DFT results

1. HS2Sb (Pnma, No. 62), compare: mixture: PBEsol against the same mixture relaxed again energy above the competing phase assemblage at the GGA-PBEsol level -12 meV atom⁻¹